When SnPtMgLi (F-43m) is calculated with PBEsol, the density of states within about 0.2 eV of the Fermi energy is 0.268 states/eV per atom and the mean Fermi speed is 9.720 10⁵ m/s. We ran PBE on the (111) surface of Au (Im-3m) (3.7 Å film) and found that its density of states within about 0.2 eV of the Fermi energy is 0.383 states/eV per atom.